Calculated properties

Task: estimate the r2SCAN+U result for monoclinic Pd3NiLi4O8 [C2/m, monoclinic].
Answer: electron effective mass at 17° from the normal to the bc plane 0.38 m_e, electron effective mass in a direction tilted 17 degrees from the c axis 0.83 m_e and m_e*[010] 1.2 m_e

Q: What does r2SCAN+rVV10 give for Cs2NaVS4 [P21/m]?
A: The m_e*[010] is 2.8 m_e, the electron effective mass at 24° from the normal to the bc plane is 2.9 m_e and the electron effective mass m_e* at 11° to [10−1] is 7.0 m_e.